Simulation summary

HSE06 run on h-BN (space group P6₃/mmc), Be at the B position next to Si at the B position, at the measured lattice, charge -1, spin 1/2, about C1 symmetry, nucleus: N with 3 B at 1.44 to 1.45 Å, 3.78 Å from the atom with the most spin (remark: this charge is never the stable one) finished: p-orbital spin population in the atom's PAW sphere = 0.004 electrons
HSE06 run on beta-Si₃N₄, Cd at the Si position, charge -1, spin 1/2, about Cs symmetry, nucleus: N with 3 Si at 1.74 to 1.77 Å, 2.87 Å from the atom with the most spin, mean of 2 alike finished: p-orbital spin population in the atom's PAW sphere = 0.047 electrons
HSE06 run on rutile (TiO₂), Ga at the Ti position next to a vacancy on the O sublattice, charge +2, spin 1/2, about C1 symmetry, nucleus: O with 2 Ti at 1.90 to 2.01 Å and 1 Ga at 1.95 Å, 2.68 Å from the atom with the most spin finished: p-orbital spin population in the atom's PAW sphere = 0.016 electrons
HSE06 run on hafnon (HfSiO₄), Cu at the Hf position, charge +1, spin 2, about C1 symmetry, nucleus: O with 1 Si at 1.64 Å, 1 Cu at 1.93 Å and 1 Hf at 2.16 Å, 1.93 Å from the atom with the most spin (remark: a lower, rearranged state exists) finished: p-orbital spin population in the atom's PAW sphere = 0.274 electrons
HSE06 run on theta-Al₂O₃, Si at the Al position next to Si at the Al position, charge +1, spin 1/2, on the Al site with 4 O at a mean 1.77 Å and the Al site with 4 O at a mean 1.77 Å, about Cs symmetry, nucleus: O with 1 Si at 1.71 Å and 3 Al at 2.00 to 2.06 Å, 1.71 Å from the atom with the most spin, mean of 2 alike (remark: this charge is never the stable one) finished: p-orbital spin population in the atom's PAW sphere = 0.031 electrons
HSE06 run on baddeleyite-type HfO₂, Lu at the Hf position next to Ti at the Hf position, charge +1, spin 1, about C1 symmetry, nucleus: O with 2 Hf at 2.13 to 2.21 Å and 1 Lu at 2.30 Å, 5.09 Å from the atom with the most spin finished: p-orbital spin population in the atom's PAW sphere = 0.643 electrons
HSE06 run on bixbyite In2O3 (space group Ia-3), Ag on In's site, charge +1, spin 1/2, on the In site with 6 O at a mean 2.18 Å, about Ci symmetry, nucleus: O with 3 In at 2.14 to 2.20 Å and 1 Ag at 2.24 Å, 2.24 Å from the atom with the most spin, mean of 2 alike finished: p-orbital spin population in the atom's PAW sphere = 0.224 electrons
HSE06 run on ordered Hf₀.₅Zr₀.₅O₂ (space group Pc), La at the Hf position next to Mg at the Hf position, polar orthorhombic phase, Hf and Zr in alternate (001) planes, charge 0, spin 1/2, about C1 symmetry, nucleus: O with 2 Zr at 2.09 to 2.10 Å, 1 O at 2.15 Å and 1 Hf at 2.58 Å, with the most spin (remark: a lower, rearranged state exists) finished: p-orbital spin population in the atom's PAW sphere = 0.514 electrons